Computed values

According to B2GP-PLYP-D3(BJ)//ωB97X-D3(BJ), the gas-phase dissociative electron attachment e⁻ + Mo(C6H6)(CO) → Mo(CO)⁻ + C6H6 (remark: not checked against measurements; the double hybrid and the other functionals disagree; a ground state's spin is unsure) has a thermodynamic threshold (T = 0 K) of 2.49 eV.

At the B2GP-PLYP-D3(BJ)//ωB97X-D3(BJ) level, the gas-phase dissociative electron attachment e⁻ + ZrCp2Cl2 → ZrCpCl2 + Cp⁻ (remark: not checked against measurements) shows a thermodynamic threshold (T = 0 K) of 2.15 eV.

According to ωB97M-V//ωB97X-D3(BJ), the WS⁺ + S + 2e⁻ channel in electron ionization of gaseous WS2 (remark: not checked against measurements; a ground state's spin is unsure) has a thermodynamic threshold (T = 0 K) of 12.63 eV.

According to r²SCAN-D4//ωB97X-D3(BJ), the polar dissociation of an isolated AlH(NH2) molecule to AlH⁺ and NH2⁻ by electron impact (remark: not checked against measurements) has a thermodynamic threshold (T = 0 K) of 10.74 eV.

According to ωB97M-V//ωB97X-D3(BJ), the gas-phase dissociative electron attachment e⁻ + ZrMeF2 → ZrMeF + F⁻ (remark: not checked against measurements; a ground state's spin is unsure) has a thermodynamic threshold (T = 0 K) of 3.64 eV.

According to PBE0-D3(BJ)//ωB97X-D3(BJ), the gas-phase ion-pair formation e⁻ + Rh(allyl)(CO) → Rh(allyl)⁻ + CO⁺ + e⁻ (remark: not checked against measurements) has a thermodynamic threshold (T = 0 K) of 15.82 eV.

According to B2GP-PLYP-D3(BJ)//ωB97X-D3(BJ), the gas-phase dissociative electron attachment e⁻ + SiCl2(OSiH3) → SiCl2 + SiH3O⁻ (remark: not checked against measurements) has a thermodynamic threshold (T = 0 K) of 0.71 eV.

At the ωB97M-V//ωB97X-D3(BJ) level, the dissociative attachment process e + RuCl2 → Cl + RuCl⁻ in the gas phase (remark: not checked against measurements) shows a thermodynamic threshold (T = 0 K) of 2.57 eV.

According to B2GP-PLYP-D3(BJ)//ωB97X-D3(BJ), electron-impact dissociative attachment of SiF2(NH2) gas forming SiF(NH2) and F⁻ (remark: not checked against measurements) has a thermodynamic threshold (T = 0 K) of 1.19 eV.

At the r²SCAN-D4//ωB97X-D3(BJ) level, the gas-phase dissociative electron attachment e⁻ + CuCp(C2Me2) → Cu(C2Me2)⁻ (as loosely held pieces) + Cp (C2Me2: 2-butyne) (remark: not checked against measurements) shows a thermodynamic threshold (T = 0 K) of 2.94 eV.

According to B2GP-PLYP-D3(BJ)//ωB97X-D3(BJ), the gas-phase dissociative ionization e⁻ + GaMe(OEt) → GaMe⁺ + OEt + 2 e⁻ (remark: not checked against measurements; a structure keeps a stray imaginary mode) has a thermodynamic threshold (T = 0 K) of 10.13 eV.

According to PBE0-D3(BJ)//ωB97X-D3(BJ), the gas-phase dissociative ionization e⁻ + SnEt2Cl2 → SnEt2Cl⁺ + Cl + 2 e⁻ (remark: not checked against measurements) has a thermodynamic threshold (T = 0 K) of 10.74 eV.

According to B2GP-PLYP-D3(BJ)//ωB97X-D3(BJ), dissociative attachment of a free electron to an isolated PbF molecule to form Pb⁻ and F (remark: not checked against measurements) has a thermodynamic threshold (T = 0 K) of 3.67 eV.

At the B2GP-PLYP-D3(BJ)//ωB97X-D3(BJ) level, the gas-phase dissociative electron attachment e⁻ + GeH2(NCMe) → GeH2⁻ + MeCN (NCMe: acetonitrile) (remark: not checked against measurements) shows a thermodynamic threshold (T = 0 K) of -0.32 eV.

According to B2GP-PLYP-D3(BJ)//ωB97X-D3(BJ), the gas-phase ion-pair formation e⁻ + GaMeCl → GaMe⁺ + Cl⁻ + e⁻ (remark: not checked against measurements) has a thermodynamic threshold (T = 0 K) of 7.18 eV.

At the ωB97M-V//ωB97X-D3(BJ) level, the gas-phase dissociative electron attachment e⁻ + TiH2F → TiH2⁻ + F (remark: not checked against measurements; an electronic state is unsure; a ground state's spin is unsure) shows a thermodynamic threshold (T = 0 K) of 5.71 eV.

According to ωB97M-V//ωB97X-D3(BJ), the process SiClBr2I(g) + e⁻ → SiClBrI(g) + Br⁺(g) + 2e⁻ (remark: not checked against measurements) has a thermodynamic threshold (T = 0 K) of 15.45 eV.

At the r²SCAN-D4//ωB97X-D3(BJ) level, the gas-phase dissociative ionization e⁻ + F2 → F⁺ + F + 2 e⁻ (parent molecule: fluorine) shows a thermodynamic threshold (T = 0 K) of 19.12 eV.

According to B2GP-PLYP-D3(BJ)//ωB97X-D3(BJ), the gas-phase dissociative electron attachment e⁻ + TeH(NHMe) → Te(NHMe)⁻ + H (remark: not checked against measurements) has a thermodynamic threshold (T = 0 K) of 0.95 eV.

At the ωB97M-V//ωB97X-D3(BJ) level, the gas-phase ion-pair formation e⁻ + AlH2Et → AlH2⁻ + C2H5⁺ + e⁻ (remark: not checked against measurements) shows a thermodynamic threshold (T = 0 K) of 10.21 eV.

At the CCSD(T)//ωB97X-D3(BJ) level, the gas-phase dissociative ionization e⁻ + TeO2F2 → TeO2F⁺ (rearranged) + F + 2 e⁻ (remark: not checked against measurements) shows a thermodynamic threshold (T = 0 K) of 13.59 eV.

According to PBE0-D3(BJ)//ωB97X-D3(BJ), the reaction B(SH)3(g) + e⁻ → B(SH)2(g) + SH⁻(g) (remark: not checked against measurements) has a thermodynamic threshold (T = 0 K) of 2.04 eV.

At the PBE0-D3(BJ)//ωB97X-D3(BJ) level, the gas-phase dissociative ionization e⁻ + InMe(dmae) → In(dmae) + CH3⁺ + 2 e⁻ (dmae: 2-dimethylaminoethoxo) (remark: not checked against measurements) shows a thermodynamic threshold (T = 0 K) of 10.77 eV.

According to CCSD(T)//ωB97X-D3(BJ), the gas-phase dissociative ionization e⁻ + GaMe2(O2CH) → GaMe2⁺ + O2CH + 2 e⁻ (remark: not checked against measurements) has a thermodynamic threshold (T = 0 K) of 11.24 eV.